YPuI6 (C2); r2SCAN+rVV10; E_f: -1.51 eV atom⁻¹
C5H13N3O3 (P-1); r2SCAN+rVV10; E_f: -0.31 eV atom⁻¹